Simulation summary

1. 4H-SnS2 (P63mc), sheet, 3 layers: HSEsol computed Eg (direct) 2.337 eV [experiment: bulk SnS2 (CdI2 type, P-3m1): smallest direct gap = 2.88 eV (single crystal, forbidden direct transitions, optical absorption)]
2. BaSbBr (Fdd2, no. 43), (010) surface plane, 7.7 Å thin film: DFT (PBEsol) computed Eg (direct) 0.321 eV
3. SrCd2P2, (0001)-cut slab, approximately 15 Å thick, indexed in the ordered unit cell, with Zn on the outermost Cd sites: HSE06@PBE computed Eg (direct) 1.157 eV
4. GeBiSbTe4 (R3m): hybrid DFT (HSE06) computed Eg (direct) 0.427 eV [experiment: GeBiSbTe4 (trigonal, R-3m): band gap = 0.2 eV]